[r2SCAN+rVV10] monoclinic Ti2KSe4 (space group P2/m): net magnetic moment μ = 0.1 μB/atom
[r²SCAN] monoclinic La4N2Se2S (space group C2/m): energy above the hull (EAH) = 21 meV atom⁻¹, cohesive energy of the solid = 5.84 eV/atom, density = 5.79 g/cm^3
[r²SCAN] tetragonal CuPt2Pd5 (space group I4/mmm): ρλ along the worst axis = 9.92 ×10⁻¹⁶ Ω m²
[r²SCAN] monoclinic Sn2PdMg2 (space group C2/m): formation enthalpy = -0.3 eV/atom